Computed values

Compound & Symmetry & Case & Method & Remark & Result \\
\hline
SnSi$_2$O$_6$ & C2/c, monoclinic & hole carriers & r²SCAN with spin–orbit coupling & - & Seebeck coefficient (1e+18 cm⁻³ doping, 600 K) 812 uV/K; Seebeck coefficient (1e+19 cm⁻³ doping, 600 K) 614 uV/K; Seebeck coefficient (1e+20 cm⁻³ doping, 600 K) 415 uV/K; Seebeck coefficient (1e+21 cm⁻³ doping, 600 K) 218 uV/K \\
ordered Bi$_2$Se$_{1.5}$S$_{1.5}$ & Pmc2$_1$, orthorhombic & hole carriers & r²SCAN with spin–orbit coupling & The undoped crystal's own electrons and holes change the coefficient by 10 μV/K or more up to 10¹⁹ per cm³ at 900 K, and the second set's often at heavier doping and lower temperature too. Those values hang on the gap, and on giving electrons and holes the same relaxation time. r2SCAN usually makes a gap too narrow. HSE06 gives these bands a gap of 1.11 eV & Seebeck coefficient (1e+18 cm⁻³ doping, 600 K) 624 uV/K; Seebeck coefficient (1e+19 cm⁻³ doping, 600 K) 429 uV/K; Seebeck coefficient (1e+20 cm⁻³ doping, 600 K) 240 uV/K; Seebeck coefficient (1e+21 cm⁻³ doping, 600 K) 102 uV/K \\
samarium chromite & Pnma, orthorhombic & - & r²SCAN+U & - & frequency of the highest phonon mode 715 1/cm; phonon band centre 358 1/cm; Debye temp. (from avg. phonon frequency) 686 K; maximum phonon gap 94 1/cm; zero-point energy 66.5 meV atom⁻¹; specific heat c$_v$ at 298 K 0.382 J/(g K) \\
BaZnSi3O8 & P-1 & holes & r²SCAN with spin–orbit coupling & The holes are so heavy that they may hop rather than move in bands, which the calculation assumes & maximum power factor divided by relaxation time at 300 K 4.9 ×10¹⁰ W/(m K² s); maximum power factor divided by relaxation time at 600 K 5.5 ×10¹⁰ W/(m K² s); maximum power factor divided by relaxation time at 900 K 5.2 ×10¹⁰ W/(m K² s) \\